Calculated properties

DFT-r2SCAN run on NaLi2InF6 (R3, No. 146), neutral missing Li atom (site 2 of 2), 40-atom supercell, elemental reference states finished: formation energy E_f = 7.6 eV
DFT-r2SCAN run on TiTaSi4 (F222, No. 22), neutral antisite Ti on the Si sublattice (10-fold site), 36-atom supercell, elemental reference states finished: formation energy E_f = 0.7 eV
DFT-HSE06 run on InAl5P2As4 (Pm, No. 6), neutral missing As atom (site 3 of 4), 24-atom supercell, elemental reference states (remark: doubtful: it includes the strain energy of another functional's geometry) finished: formation energy E_f = 3.7 eV
HSE06+D3(BJ) run on Ga2AlTe3 (C2/m, No. 12), neutral O interstitial, 36-atom supercell, elemental reference states (remark: doubtful: it includes the strain energy of another functional's geometry) finished: formation energy E_f = -3.5 eV